According to r²SCAN, Hf$_{9}$Li$_{3}$N$_{11}$ (P$\bar{3}$m1, #164) has a magnetic moment per atom of 0.00 Bohr magnetons per atom.
At the r²SCAN level, scandium sesquiselenide (Fddd, #70) shows a magnetic moment per atom of 0.00 Bohr magnetons per atom.